Calculated properties

* dissociative electron attachment to gas-phase SnF(OH)3 producing SnF(OH)2⁻ and OH: ωB97M-V//ωB97X-D3(BJ) (remark: not checked against measurements) reaction threshold energy from thermochemistry at 0 K 0.34 eV